Within scalar-relativistic Hartree-Fock, the Ir + Ir system (two neutral atoms in free space) (lowest electronic state found, head-on collision, by centre-of-mass energy) (remark: not checked against measurements) is found to have a r_min at 1000 eV of 0.775 Å and a r_min at 3000 eV of 0.587 Å.
Within scalar-relativistic CCSD(T), an isolated neutral C–P atom pair (lowest electronic state found, head-on collision, by centre-of-mass energy) (remark: not checked against measurements) is found to have a r_min at 1 eV of 1.210 Å, a r_min at 3 eV of 1.172 Å, a r_min at 10 eV of 1.080 Å, a r_min at 30 eV of 0.933 Å, a r_min at 100 eV of 0.692 Å and a r_min at 300 eV of 0.4741 Å.
Within scalar-relativistic CCSD(T), an isolated neutral H–Cr atom pair (lowest electronic state found, head-on collision, by centre-of-mass energy) (remark: not checked against measurements; less sure, as one determinant describes the pair poorly) is found to have a r_min at 1000 eV of 0.1474 Å and a r_min at 3000 eV of 0.0715 Å.
Within scalar-relativistic Hartree-Fock, an isolated neutral Ti–Pt atom pair (lowest electronic state found, head-on collision, by centre-of-mass energy) (remark: not checked against measurements; lacks spin-orbit coupling, which matters here) is found to have a r_min at 1 eV of 1.963 Å, a r_min at 3 eV of 1.785 Å, a r_min at 10 eV of 1.557 Å, a r_min at 30 eV of 1.334 Å and a r_min at 100 eV of 1.080 Å.
an isolated neutral Hf–Pb atom pair (lowest electronic state found, head-on collision, by centre-of-mass energy) was studied in scalar-relativistic PBE0 (remark: not checked against measurements), where its r_min at 300 eV equals 1.025 Å, its r_min at 1000 eV equals 0.779 Å and its r_min at 3000 eV equals 0.588 Å.
Within scalar-relativistic ωB97M-V, an isolated neutral V–Ni atom pair (lowest electronic state found, head-on collision, by centre-of-mass energy) (remark: not checked against measurements) is found to have a r_min at 1000 eV of 0.514 Å and a r_min at 3000 eV of 0.3543 Å.
Within scalar-relativistic r2SCAN, an isolated neutral Tc–Ir atom pair (lowest electronic state found, head-on collision, by centre-of-mass energy) (remark: not checked against measurements; r2SCAN's free Tc atom has a configuration that isn't the lowest in CCSD(T); lacks spin-orbit coupling, which matters here) is found to have a r_min at 1 eV of 1.716 Å, a r_min at 3 eV of 1.663 Å, a r_min at 10 eV of 1.545 Å, a r_min at 30 eV of 1.385 Å and a r_min at 100 eV of 1.168 Å.
Within scalar-relativistic LDA, an isolated pair of neutral Be and Ti atoms (lowest electronic state found, head-on collision, by centre-of-mass energy) (remark: not checked against measurements) is found to have a r_min at 1 eV of 1.579 Å, a r_min at 3 eV of 1.371 Å, a r_min at 10 eV of 1.103 Å, a r_min at 30 eV of 0.898 Å, a r_min at 100 eV of 0.671 Å and a r_min at 300 eV of 0.4574 Å.